First-principles data

Ni5 Rh1 Ta1 W1 [No. 38] was studied in vdW-DF-cx (remark: doubtful: it includes the strain energy of another functional's geometry), where its formation energy equals -0.25 eV per atom.

Ga1 Sn1 Y1 [No. 191] was studied in SevenNet-0 (machine-learned potential) (remark: doubtful: it relaxed to a cell whose proportions differ from the given one's by over 8%), where its formation energy equals -0.43 eV per atom.

Within r2SCAN meta-GGA, Cl6 K1 Tc1 [No. 166] is found to have a formation energy of -1.09 eV per atom.

RaAg2SiSe4 [I222] was studied in PET-MAD-S 1.6 (machine-learned potential) (remark: doubtful: it relaxed to a cell whose proportions differ from the given one's by over 8%), where its formation energy equals -0.90 eV per atom.

Within SCAN, Al2 N1 P1 [No. 8] (remark: doubtful: it includes the strain energy of another functional's geometry) is found to have a formation energy of -1.01 eV per atom.

Cu3 Ni3 Sn2 [No. 47] was studied in HSE06 hybrid DFT, where its formation energy equals -0.10 eV per atom.

Lu1 Si2 Zr1 [No. 38] was studied in MS-B86bl (remark: doubtful: it includes the strain energy of another functional's geometry), where its formation energy equals -0.82 eV per atom.

Within PET-OMat-S (machine-learned potential), As2 In3 P1 [No. 6] (Pm order with 44% unlike pairs) is found to have a formation energy of -0.23 eV per atom.

Within DFT (PBEsol), Zr3Ta3In2 [I4mm] is found to have a formation energy of -0.12 eV per atom.

Within BLYP, Ba2La2S5 [Ima2] (remark: doubtful: it includes the strain energy of another functional's geometry) is found to have a formation energy of -2.29 eV per atom.

Within PBE+U, Ag3 Cl6 Gd1 [No. 148] is found to have a formation energy of -1.55 eV per atom.

Within SG4, Ba3 Ir4 Sr1 Ta4 [No. 107] is found to have a formation energy of -0.22 eV per atom.

Au1 Ge1 Rh2 [No. 225] was studied in PBEsol+SOC, where its formation energy equals -0.16 eV per atom.

Within HSE06 hybrid DFT, Li3 Pd8 Pt1 [No. 166] is found to have a formation energy of -0.18 eV per atom.

Co1 Mn3 V2 [No. 166] was studied in RPA@r2SCAN, where its formation energy equals -0.07 eV per atom.

Within LAK, In5 Ir1 Yb1 [No. 123] is found to have a formation energy of -0.45 eV per atom.

Co1 Te1 Y3 [No. 11] was studied in r2SCAN+rVV10 (remark: doubtful: it includes the strain energy of another functional's geometry), where its formation energy equals -0.68 eV per atom.

Within DFT-LDA, Bi1 Co2 Mg1 O6 [No. 146] (remark: doubtful: it includes the strain energy of another functional's geometry) is found to have a formation energy of -1.70 eV per atom.

F6 Hg1 Mg1 Rb2 [No. 225] was studied in vdW-DF-cx, where its formation energy equals -2.88 eV per atom.

Within PET-OMat-S (machine-learned potential), Li1 Pd4 Sb3 Sr2 [No. 115] is found to have a formation energy of -0.80 eV per atom.

S1 Te1 Y2 [No. 166] was studied in DFT (PBEsol), where its formation energy equals -1.79 eV per atom.

As2 Bi2 Hf3 Zr1 [No. 156] was studied in DFT (PBEsol), where its formation energy equals -0.73 eV per atom.

Au3 Cu4 Rh1 [No. 139] was studied in HSE06 hybrid DFT, where its formation energy equals -0.05 eV per atom.

Au2 Bi1 In4 [No. 107] was studied in r2SCAN meta-GGA, where its formation energy equals -0.03 eV per atom.

Within PET-OMat-S (machine-learned potential), Rb2TlAlCl6 [P4/mmm] is found to have a formation energy of -1.58 eV per atom.

Within OFR2, cubic spinel magnesium manganite [No. 227] (remark: doubtful: it includes the strain energy of another functional's geometry) is found to have a formation energy of -2.05 eV per atom.

Within DFT (PBEsol), Co3Pd2Ni3 [P3m1] is found to have a formation energy of 0.08 eV per atom.

Au1 Ta1 [No. 67] was studied in OFR2, where its formation energy equals -0.11 eV per atom.

ZrGa12 [Fm-3m] was studied in r2SCAN+rVV10+SOC, where its formation energy equals 0.27 eV per atom.

Within DFT-LDA, As1 C2 Ge1 Mn4 [No. 187] is found to have a formation energy of -0.11 eV per atom.

Within r2SCAN meta-GGA, Au1 Sn2 Te3 [No. 71] is found to have a formation energy of -0.15 eV per atom.

Within TPSS, Br3 Hg1 K1 [No. 221] (remark: doubtful: it includes the strain energy of another functional's geometry) is found to have a formation energy of -0.99 eV per atom. Experimentally, Br3 Hg1 K1 (phase not stated) has a formation enthalpy of -550.2 kJ/mol, or -1.1405 eV/atom.